First-principles data

| Crystal | Case | Method | Remark | Result |
|---|---|---|---|---|
| amorphous SiO2 surface bearing 4.1 OH groups per nm² | Si2H6 adsorbed, in-plane cell area 1.45 nm² | transition-state theory on HSE06-D3(BJ)//r2SCAN+rVV10 | not checked against measurements; one patch of a glass that a learned potential made; the slab has a lower form | activation energy for molecular desorption from the Arrhenius equation at 250 °C 0.55 eV; log10[k_des,mol (s⁻¹)] at 150 °C 8.8; log10[k_des,mol (s⁻¹)] at 250 °C 10.1; log10[k_des,mol (s⁻¹)] at 350 °C 10.9; log10[k_des,mol (s⁻¹)] at 450 °C 11.5 |
| clean Mo(110) | Mo(CO)6 adsorbed on a full inhibitor layer of benzotriazole (bound by benzotriazole → C6H5N3*; 2.0 per nm²), less one molecule per cell,, in-plane cell area 1.54 nm² | transition-state theory on rev-vdW-DF2//r2SCAN+rVV10 | not checked against measurements; the adsorbed molecule has taken so much charge that it has all but reacted; with estimated vibrations | activation energy for molecular desorption from the Arrhenius equation at 250 °C 4.91 eV; log10[k_des,mol (s⁻¹)] at 150 °C -37.9; log10[k_des,mol (s⁻¹)] at 250 °C -26.7; log10[k_des,mol (s⁻¹)] at 350 °C -19.2 |
| bare Ru(0001) | bis(ethylcyclopentadienyl)ruthenium adsorbed on a full inhibitor layer of benzotriazole (bound by benzotriazole → C6H5N3*; 1.9 per nm²), less one molecule per cell,, 1.57 nm² cell | transition-state theory on optB88-vdW//r2SCAN+rVV10 | not checked against measurements; with estimated vibrations | activation energy for molecular desorption from the Arrhenius equation at 250 °C 1.48 eV; log10[k_des,mol (s⁻¹)] at 150 °C 0.8; log10[k_des,mol (s⁻¹)] at 250 °C 4.2; log10[k_des,mol (s⁻¹)] at 350 °C 6.5 |
| amorphous Si3N4 surface with 4.3 NH2 nm⁻² and 4.3 NH nm⁻² | Si3H8 adsorbed, in-plane cell area 1.16 nm² | transition-state theory on HSE06-D3(BJ)//r2SCAN+rVV10 | not checked against measurements; one patch of a glass that a learned potential made; the slab has a lower form | activation energy for molecular desorption from the Arrhenius equation at 250 °C 0.68 eV; log10[k_des,mol (s⁻¹)] at 150 °C 8.9; log10[k_des,mol (s⁻¹)] at 250 °C 10.5; log10[k_des,mol (s⁻¹)] at 350 °C 11.5; log10[k_des,mol (s⁻¹)] at 450 °C 12.2 |
| clean W(110) | (cyclopentadienyl)tris(dimethylamido)hafnium adsorbed on a full inhibitor layer of methanesulfonic acid (bound by MeSO3H → CH3SO3* + ½ H2; 6.1 per nm²), less one molecule per cell,, in-plane cell area 1.48 nm² | transition-state theory on r2SCAN+rVV10 | not checked against measurements; with estimated vibrations | activation energy for molecular desorption from the Arrhenius equation at 250 °C 0.75 eV; log10 of the attempt frequency for molecular desorption in s⁻¹ at 250 °C 19.1; log10[k_des,mol (s⁻¹)] at 150 °C 10.1; log10[k_des,mol (s⁻¹)] at 250 °C 11.9; log10[k_des,mol (s⁻¹)] at 350 °C 13.0 |
| bare TiN(100) surface | bis(ethylcyclopentadienyl)ruthenium adsorbed on a full inhibitor layer of trimethoxy(propyl)silane (bound by Si(nPr)(OMe)3 → SiC5H13O2* + CH3O*; 1.7 per nm²), less one molecule per cell,, in-plane cell area 1.78 nm² | transition-state theory on r2SCAN+rVV10 | not checked against measurements; its electronic state is in doubt; with estimated vibrations | activation energy for molecular desorption from the Arrhenius equation at 250 °C 0.97 eV; log10 of the attempt frequency for molecular desorption in s⁻¹ at 250 °C 18.2; log10[k_des,mol (s⁻¹)] at 150 °C 6.7; log10[k_des,mol (s⁻¹)] at 250 °C 8.9; log10[k_des,mol (s⁻¹)] at 350 °C 10.4 |
| clean Cu(111) | dichlorobis(cyclopentadienyl)hafnium adsorbed, in-plane cell area 0.88 nm² | transition-state theory on r2SCAN+rVV10 | - | activation energy for molecular desorption from the Arrhenius equation at 250 °C 0.91 eV; log10 of the attempt frequency for molecular desorption in s⁻¹ at 250 °C 17.2; log10[k_des,mol (s⁻¹)] at 150 °C 6.4; log10[k_des,mol (s⁻¹)] at 250 °C 8.5; log10[k_des,mol (s⁻¹)] at 350 °C 9.9; log10[k_des,mol (s⁻¹)] at 450 °C 10.9 |
| amorphous Al2O3 surface bearing 7.2 OH groups per nm² | MoO2Cl2 adsorbed on a full inhibitor layer of 1,2,4-triazole (bound by triazole + OH* → C2H2N3* + H2O; 2.7 per nm²), in-plane cell area 1.11 nm² | transition-state theory on r2SCAN+rVV10 | not checked against measurements; one patch of a glass that a learned potential made; the slab has a lower form; with estimated vibrations | activation energy for molecular desorption from the Arrhenius equation at 400 °C 1.22 eV; log10 of the attempt frequency for molecular desorption in s⁻¹ at 400 °C 17.3; log10[k_des,mol (s⁻¹)] at 250 °C 5.5; log10[k_des,mol (s⁻¹)] at 400 °C 8.1; log10[k_des,mol (s⁻¹)] at 550 °C 9.8 |
| amorphous HfO2 surface bearing 6.7 OH groups per nm² | dichlorobis(cyclopentadienyl)hafnium adsorbed, in-plane cell area 1.19 nm² | transition-state theory on ωB97M-V//r2SCAN+rVV10 | not checked against measurements; one patch of a glass that a learned potential made | activation energy for molecular desorption from the Arrhenius equation at 250 °C 1.40 eV; log10[k_des,mol (s⁻¹)] at 150 °C 0.9; log10[k_des,mol (s⁻¹)] at 250 °C 4.1; log10[k_des,mol (s⁻¹)] at 350 °C 6.3; log10[k_des,mol (s⁻¹)] at 450 °C 7.8 |
| Cu2O(100) with 5.6 bridging OH/nm² (model of native copper oxide) | bis(cyclopentadienyl)ruthenium adsorbed, in-plane cell area 1.43 nm² | transition-state theory on rev-vdW-DF2//r2SCAN+rVV10 | not checked against measurements | activation energy for molecular desorption from the Arrhenius equation at 250 °C 0.55 eV; log10[k_des,mol (s⁻¹)] at 150 °C 9.7; log10[k_des,mol (s⁻¹)] at 250 °C 11.0; log10[k_des,mol (s⁻¹)] at 350 °C 11.8; log10[k_des,mol (s⁻¹)] at 450 °C 12.4 |